First-principles data

PdAg2Br3Cl3 (space group P31m)
functional: HSE06 hybrid DFT
computed lowest direct bandgap: 1.12 eV

cesium potassium phosphide Cs2KP (space group Pmmn)
functional: HSE06 hybrid DFT
computed lowest direct bandgap: 1.36 eV

Y2LuO3Cl3 (space group Pmmn)
functional: HSE06 hybrid DFT
computed lowest direct bandgap: 6.05 eV

kanonaite (AlMnSiO5)
functional: r²SCAN+U
computed lowest direct bandgap: 2.47 eV

Rb7Ni2F11 (space group I4/mmm)
functional: r²SCAN+U
computed lowest direct bandgap: 5.20 eV

thallium iron oxide TlFeO3 (space group P63/mmc)
functional: HSE06 hybrid DFT
computed lowest direct bandgap: 2.52 eV

silver niobium chloride AgNbCl6 (space group R3)
functional: HSE06 hybrid DFT
computed lowest direct bandgap: 2.64 eV

PdBF5 (space group Cmcm)
functional: r2SCAN meta-GGA
computed lowest direct bandgap: 1.96 eV

thallium mercury fluoride TlHgF2 (space group P4/nmm)
functional: HSE06 hybrid DFT
computed lowest direct bandgap: 3.48 eV

rubidium arsenide Rb2As3 (space group Fmmm)
functional: HSE06 hybrid DFT
computed lowest direct bandgap: 0.94 eV

Bi2Sr5Te2S6 (space group P-3m1)
functional: HSE06 hybrid DFT
computed lowest direct bandgap: 1.60 eV

rubidium silver iron oxide RbAgFe2O4 (space group P6322)
functional: r²SCAN+U
computed lowest direct bandgap: 1.25 eV

Ca4NiO5 (space group R-3m)
functional: r²SCAN+U
computed lowest direct bandgap: 4.06 eV

CaBe2N2 (space group I4/mcm)
functional: HSE06 hybrid DFT
computed lowest direct bandgap: 3.78 eV
mass per unit volume: 2.73 g/cc
energy above the convex hull of competing phases: -90 meV atom⁻¹

Ge2Si7Cl (space group R-3m)
functional: HSE06 hybrid DFT
computed lowest direct bandgap: 1.91 eV

lithium aluminum hafnium oxide Li3AlHfO5 (space group Cm)
functional: HSE06 hybrid DFT
computed lowest direct bandgap: 5.57 eV

lanthanum samarium oxide La3SmO6 (space group P3m1)
functional: r2SCAN meta-GGA
remark: 4f levels left out
computed lowest direct bandgap: 4.37 eV

HoSeF (space group Pnma)
functional: HSE06 hybrid DFT
remark: 4f levels left out
computed lowest direct bandgap: 4.20 eV

SbI3 (space group R-3)
functional: DFT (PBE)
computed lowest direct bandgap: 2.22 eV
experimental value: band gap 2.3 eV

calcium gold fluoride CaAu2F12 (space group P-4m2)
functional: r²SCAN+rVV10
computed lowest direct bandgap: 2.18 eV

lithium copper tungsten oxide Li2CuW2O8 (space group P-1)
functional: DFT (PBE)
computed lowest direct bandgap: 0.97 eV

CuAlTe2 (space group I-42d)
functional: HSE06 hybrid DFT
computed lowest direct bandgap: 2.20 eV
experimental value: band gap 2.06 eV (approximate)

Li7N2F (space group Cm)
functional: HSE06 hybrid DFT
computed lowest direct bandgap: 2.87 eV
mass per unit volume: 1.79 g/cc

Na3Sc2(PO4)3 (space group Cc)
functional: HSE06 hybrid DFT
computed lowest direct bandgap: 6.83 eV
mass per unit volume: 2.89 g/cc
energy above the convex hull of competing phases: -20 meV atom⁻¹
experimental value: Na3Sc2(PO4)3 (monoclinic): density 2.81 g/cm³

elpasolite-type AlNaRb2F6
functional: r2SCAN meta-GGA
computed lowest direct bandgap: 8.15 eV

ScBN2 (space group I-42d)
functional: r2SCAN meta-GGA
computed lowest direct bandgap: 1.54 eV

TlSbSe2 (space group P21/m)
functional: HSE06 hybrid DFT
computed lowest direct bandgap: 1.01 eV
computed SOC-corrected band gap: 0.87 eV
experimental value: TlSbSe2 (monoclinic, P21): band gap 0.82 eV (single crystal)

KNa3Si4 (space group Cc)
functional: HSE06 hybrid DFT
computed lowest direct bandgap: 1.77 eV

iron vanadium oxide FeV3O8 (space group Cm)
functional: r²SCAN+U
computed lowest direct bandgap: 1.03 eV

CdPdO2 (space group Pmna)
functional: r²SCANh
computed lowest direct bandgap: 2.27 eV
mass per unit volume: 7.50 g/cc
energy above the convex hull of competing phases: 49 meV atom⁻¹

SrHf4O9 (space group I-4)
functional: HSE06 hybrid DFT
computed lowest direct bandgap: 5.81 eV

lithium lutetium oxide LiLuO2 (space group I41/amd)
functional: PBE0
computed lowest direct bandgap: 6.48 eV
mass per unit volume: 7.40 g/cc
energy above the convex hull of competing phases: 14 meV atom⁻¹